Simulation summary

Calculations on an O atom (bonded to 2 Ga and 1 Zn; 2.55 Å from the defect) at an O vacancy holding one H (charge +1; as H on metal; the missing O was bonded to 3 Ga and 1 Zn; nearest metals Ga at 1.7 Å, Ga at 2.1 Å, Ga at 2.3 Å, Zn at 2.8 Å and Ga at 3.5 Å) in amorphous gallium zinc oxide with an atomic Ga:Zn ratio of 5:1 with LAK on r²SCAN geometries (remark: such values missed their lab check; a learned potential made the glass) yield a quadrupole coupling C_Q of ¹⁷O of 4.54 MHz.
Calculations on gallium atoms randomly occupying tantalum lattice sites in Ta (Im3̄m, no. 229) (3.0 for every 100 atomic sites of the perfect crystal) with PBEsol yield a typical distance from Ga to the nearest Ga of 4.73 Å, a typical distance from Ga to the nearest Ta of 2.83 Å and a typical distance from Ta to the nearest Ta of 2.82 Å.